We ran an independent-particle absorption spectrum (r2SCAN, shifted to HSE06's gap) on BaBC3N3 (R-3c) (gap: HSE06, wavelength: 589, thickness: 500) and found that its computed offset of the absorption edge above E_g is 0.05 eV, its polarization anisotropy of the absorption onset is 0.15 eV, its α at λ = 589 nm is 0.00 per μm, its photovoltaic efficiency limit for an absorber thickness of 500 nm is 5.4 %, its 589 nm refractive index is 2.21 and its birefringence Δn at 589 nm is 0.514.
We ran r²SCAN on GaGeSe (P-3m1) and found that its CBM effective mass is 0.11 mₑ.
When CaAlSiH (P3m1) is calculated with r2SCAN, of the electrons alone, at long wavelengths, the refr. index is 3.478 and the birefringence Δn is 0.284.
We ran r2SCAN+rVV10 on AuTiTe5 (Cmcm) and found that its ratio of the highest to the intermediate plasma energy ħω_p is 1.7.